First-principles data

ZrVC2 in R-3m by r²SCAN -> shear modulus 188 GPa, E-modulus 456 GPa
Ti15VSi8 in P-3m1 by r²SCAN -> shear modulus 91 GPa, E-modulus 228 GPa